First-principles data

sapphire (aluminum(III) oxide), interstitial H atom, charge +1, atom: Al with 6 O at 1.77 to 2.18 Å, 2.0 Å from the defect; DFT (r2SCAN); net Bader charge on Al in the ground state: 2.50 e; Bader charge difference Δq of Al (defective minus pristine crystal): -0.01 e